Computed values

La2Rh4AgSn3 (C222), Pb substituting for Sn (8-fold site), 1 in 9 | r2SCAN | lattice constant a 6.163 Å | b-axis length 6.166 Å | c 11.34 Å | ⟨d⟩ from the doped site to its 8 NNs 2.948 Å | change in average atomic volume 0.463 %
ordered VMoGe₁.₅Si₂.₅ (No. 38), zirconium dopant on a vanadium site (Zr_V) (next to 3 Ge and 7 Si), 1 in every 6 substituted | PBEsol | substitution energy E_sub 0.35 eV
In2 Ni1 Sc2 Sn4 (No. 65), (100) surface, 4.2 Å thick | HISS | average DOS within approximately ±0.2 eV of the Fermi level 0.446 states/eV per atom
Ca2In2S5 (P-3m1), sheet, 2 layers | HSE06+D3 | theoretical min. direct gap 1.766 eV | harmonic mean of the directional hole effective masses 0.518 m_e
CuAl2-type Cr₂B, (101) surface, 11.4 Å thick | PBEsol | theoretical electronic band gap 0.00 eV [experimental value: bulk Cr2B (tetragonal, I4/mcm): band gap 0 eV (metallic, no gap)]
Co6 Nb1 Ti5 (No. 71), (001) surface, 11.7 Å thick | HSE06 | vacuum work function 4.32 eV
phi-AgIn₂ (No. 140), cadmium dopant on a silver site (Cd_Ag), 1 in every 8 substituted | MACE-MPA-0 (machine-learned potential) | substitution energy E_sub 0.24 eV
Ba1 La1 O8 Ru1 Sr2 Zn1 (No. 38) | HLE16 | maximum local spin moment 2.077 Bohr magnetons
Cl2 I1 Rb1 Sn1 (No. 2), (110) surface, 13.8 Å thick | r2SCAN | average nearest-neighbour interatomic distance 2.753 Å | geometric slab thickness excluding atomic radii 12.82 Å | shortest interatomic distance d_min 2.471 Å
C1 Cr2 Sc2 Si2 (No. 12), (100) surface, 4.2 Å thick | HSE06 (remark: doubtful) | vacuum work function 3.74 eV
Co4 Fe1 Zr1 (No. 216) | SOGGA11 | average DOS within approximately ±0.4 eV of the Fermi level 1.363 states/eV per atom | spin polarisation of the electronic states near the Fermi level -59.93 % | maximum local spin moment 2.748 Bohr magnetons
Mn1 Si2 Y2 (No. 12), neutral silicon-on-manganese antisite defect (Si_Mn), calculated in a cell of 30 atoms | r2SCAN | average DOS within approximately ±0.4 eV of the Fermi level 0.442 states/eV per atom | spin polarisation of the electronic states near the Fermi level 1.17 % | net μ_spin per cell 4.055 Bohr magnetons | maximum local spin moment 3.653 Bohr magnetons
N3 Nb1 Ti1 W1 (No. 156), neutral titanium-on-tungsten antisite defect (Ti_W), calculated in a cell of 24 atoms | PBEsol | average DOS within approximately ±0.4 eV of the Fermi level 0.327 states/eV per atom
Al2 C4 Ta5 W1 (No. 164), neutral carbon-on-aluminum antisite defect (C_Al), calculated in a cell of 48 atoms | r2SCAN | avg. 1NN radial relaxation around the defect (+ outward, − inward) -0.025 Å | maximum change in position of a host atom 0.151 Å
Ge2 Mn3 (No. 166), (101̄1) surface, 8.4 Å thick | PET-OMat-S (machine-learned potential) | surface energy 1.47 J/m2
Mg1 N1 Sc2 (No. 194), (112̄0) surface, 4.8 Å thick | PBEsol | theoretical electronic band gap 0.00 eV
As2 Sr4 Te1 (No. 141), neutral arsenic vacancy (V_As), relative to the pure elements, supercell of 28 atoms | PBEsol | formation energy E_f 3.53 eV
NbPdZn2 (P4/mmm), (110) surface, 6.1 Å film | PET-MAD-S 1.6 (machine-learned potential) | surface energy 1.73 J/m2
Co1 Fe1 Ga1 Ni1 (No. 119), ruthenium dopant on a cobalt site (Ru_Co), 1 in every 8 substituted | MACE-MPA-0 (machine-learned potential) | substitution energy E_sub 0.34 eV
LaPdHg (P-62m), (10-10) surface, 20.0 Å film | r2SCAN | theoretical electronic band gap 0.00 eV
S3 Zr1 (No. 11), silver dopant on a zirconium site (Ag_Zr), 1 in every 8 substituted | M05 (remark: doubtful) | theoretical largest gap near EF 1.140 eV [experimental value: undoped S3 Zr1 (monoclinic, P21/m): optical gap 2.17 eV (single crystal, optical transmission)]
O14 P4 Sr1 V2 (No. 2) | r2SCAN | maximum local spin moment 1.651 Bohr magnetons
Cd5 Hg1 Te6 (No. 5), (100) surface, 20.7 Å thick | PBEsol | surface energy 0.30 J/m2
ordered PbSe₀.₈Te₀.₂ (No. 139), (110) surface, 12.4 Å thick | BEEF-vdW | conduction band minimum below the vacuum level 3.64 eV
C1 Sc2 (No. 164), (101̄0) surface, 14.2 Å thick | HSE06 | average DOS within approximately ±0.2 eV of the Fermi level 0.601 states/eV per atom
Ag1 In1 (No. 191), neutral silver-on-indium antisite defect (Ag_In) (site 1 of 2), 36-atom simulation cell, In-rich chemical potentials | HSE06 (remark: doubtful: it includes the strain energy of another functional's geometry) | formation energy E_f 0.39 eV
Hf1 N1 W1 (No. 156), (112̄0) surface, 7.8 Å thick | r2SCAN | average nearest-neighbour interatomic distance 2.093 Å | geometric slab thickness excluding atomic radii 6.311 Å | shortest interatomic distance d_min 2.032 Å
Ge2 Nb1 Sb2 V1 (No. 99), zirconium dopant on a niobium site (Zr_Nb), 1 in every 4 substituted | LDA | average DOS within approximately ±0.4 eV of the Fermi level 0.414 states/eV per atom
S1 Se1 W1 (No. 51), free-standing 2D crystal, 2-layer slab | rev-vdW-DF2 | electron effective mass 0.43 m_e
Co4 Ni1 Pd2 Pt3 (No. 123) | HSE06 (remark: doubtful: the cells may be in different spin or electronic states, so their differences needn't come from the stated change) | average DOS within approximately ±0.2 eV of the Fermi level 0.392 states/eV per atom | spin polarisation of the electronic states near the Fermi level -47.67 % | maximum local spin moment 2.384 Bohr magnetons
Ce1 Ir2 Sn2 (No. 129) | PBEsol | ΔHf -0.49 eV atom⁻¹
C3 Si1 Ti1 W1 (No. 156), nitrogen dopant on a carbon site (N_C) (next to 1 Ti and 3 W), 1 in every 12 substituted | optB86b-vdW (remark: doubtful: it includes the strain energy of another functional's geometry) | substitution energy E_sub -1.95 eV